[DFT-r2SCAN] NbVMo2 (space group P4/mmm): N(E) within ~0.2 eV of EF = 0.662 states/eV per atom, average Fermi velocity = 6.589 10⁵ m/s, Hill shear modulus = 71.56 GPa, VRH Young's modulus = 194.4 GPa, C11 = 324.2 GPa, C12 = 213.3 GPa
[DFT-PBEsol] Mg4Zn3CdIn4 (space group P-43m): calculated band-gap energy = 0.00 eV
[DFT-r2SCAN] NaCdAsO4 (space group I-4), keeping the NaZnAsO4 lattice: static εr = 7.1
[r²SCAN+D3(BJ)+SOC] ScBrI2 (space group C2/m) (remark: doubtful): effective mass of electrons = 1.04 m0
[GFN1-xTB (tight binding)] ordered InP0.2As0.8 (space group I-4m2), biaxial ε∥ = +2.4%, (001) plane: lowest zone-centre optic mode frequency (negative when imaginary) = 19.53 cm-1
[DFT-HSE06] BaLa2Cu (space group P4mm): N(E) within ~0.2 eV of EF = 1.224 states/eV per atom, average Fermi velocity = 2.676 10⁵ m/s, Hill shear modulus = 11.64 GPa, VRH Young's modulus = 29.70 GPa, C11 = 43.28 GPa, C12 = 9.91 GPa
[r²SCAN+D3(BJ)-ATM] CsNa2YCl6 (space group R3): static εr = 5.9
[DFT-PBEsol] ordered GeS0.5Se0.25Te0.25 (space group P4mm): V/N = 21.9 A^3/atom
[DFT (LDA)] YHfP2 (space group R-3m): ΔEf = -1.56 eV atom⁻¹
[DFT-PBEsol] CsLiOsO4 (space group I-4) (remark: doubtful): harmonic mean of the directional hole effective masses = 8.283 m0
[HISS] In2Au3As5 (space group R3m): calculated band-gap energy = 0.00 eV
[DFT-r2SCAN] ZrNb3C4 (space group I4/mmm): D_calc = 7.447 g cm⁻³, mean nearest-neighbor separation = 2.259 angstrom, lattice constant a = 4.536 angstrom, lattice parameter c = 9.062 angstrom, average Nb-site bond length (6 nearest neighbors) = 2.265 angstrom
[optB86b-vdW] SnVTe4 (space group P-6m2): ΔEf = -0.10 eV atom⁻¹
[DFT-HSE06] AlGaSb2O8 (space group P2), +1% biaxial strain in the (001) plane, other dimensions held: calculated band-gap energy = 3.49 eV
[DFT (LDA)] Mg2Pt4Pd2B (space group I4/mmm): N(E) within ~0.2 eV of EF = 0.520 states/eV per atom
[PBEsol0] CuAgCdSiSe2Te2 (space group P1): V/N = 25.9 A^3/atom
[WC] ScAl2N3 (space group I-4m2), +2% strain applied along the [001] axis: strain energy = 2.042 meV per atom, applied uniaxial stress (σ > 0 for tension) = 2.887 GPa
[rMS-RPBEl] ZrVB4 (space group P6/mmm), 1 + 1 superlattice: V/N = 9.1 A^3/atom
[PET-OMat-S (machine-learned potential)] ordered Sr0.5Ca0.5Ir2Ge2 (space group Cmmm), biaxial ε∥ = +1.5%, (001) plane (remark: without LO-TO splitting): highest phonon wavenumber at q = 0 (without LO–TO splitting) = 243 cm-1
[DFT-PBEsol] MgZr2N (space group R3m): compression modulus = 99 GPa
[DFT-r2SCAN] Ga4Al2P3As3 (space group P-4m2), +3% strain applied along the [100] axis: lowest zone-centre optic mode frequency (negative when imaginary) = 62.00 cm-1, mean high-frequency relative permittivity = 9.551, long-wavelength refractive index n∞ averaged over polarisation directions = 3.091
[DFT-HSE06] ZrTiTa2Mo6 (space group Amm2): N(E) within ~0.2 eV of EF = 0.688 states/eV per atom
[DFT-HSE06] Ti6Mn3TlIn2 (space group Cmmm): V/N = 15.9 A^3/atom
[vdW-DF3-opt2] Si3C (space group P-4m2), biaxial ε∥ = -0.8%, (001) plane: N(E) within ~0.2 eV of EF = 0.143 states/eV per atom, strain energy = 1.453 meV per atom, ⟨σ∥⟩ (tension positive) = -1.799 GPa
[DFT-PBEsol] Na2Pb2Se3 (space group C2/m): V/N = 32.1 A^3/atom
[r²SCAN+rVV10] ordered In0.4Ga0.6As0.2Sb0.8 (space group Imm2) (remark: doubtful: it includes the strain energy of another functional's geometry): ΔEf = -0.21 eV atom⁻¹
[DFT-r2SCAN] ordered Ca4Sn0.5Ge0.5P (space group I4/mmm), at 3 GPa: N(E) within ~0.4 eV of EF = 0.346 states/eV per atom
[DFT-PBEsol] SrZnCl4 (space group I41/a): V/N = 24.6 A^3/atom
[DFT-HSE06] In4NAs3 (space group Amm2), -2.25% biaxial strain in (001), no Poisson relaxation: N(E) within ~0.2 eV of EF = 0.078 states/eV per atom, strain energy = 12.11 meV per atom, ⟨σ∥⟩ (tension positive) = -3.621 GPa
[DFT-r2SCAN] K4H2ClBr (space group P2/m), biaxial ε∥ = +3%, (001) plane: strain energy = 4.016 meV per atom, ⟨σ∥⟩ (tension positive) = 0.725 GPa
[PET-OMAD-S+D3(BJ) (machine-learned potential)] ordered Mg0.25Hg0.375Zn0.375S (space group P3m1): lowest zone-centre optic mode frequency (negative when imaginary) = 14.82 cm-1
[DFT-r2SCAN] BeHgZnS3 (space group P3m1): mean κ_lat (T = 300 K) = 2.397 W/mK, κph(300 K) perpendicular to the c axis = 3.129 W/mK, c-axis phonon thermal conductivity κph at T = 300 K = 0.932 W/mK, isotopically pure lattice thermal conductivity κ_pure at 300 K, averaged over x, y and z = 2.456 W/mK